Simulation summary

orthorhombic SrSnO3 (strontium stannate) in Imma, orthorhombic, (100)-plane biaxial strain: -2%; HSE06 hybrid DFT; calculated band gap: 3.8 eV; vs expt.: unstrained SrSnO3 (Pnma): band gap = 3.93 eV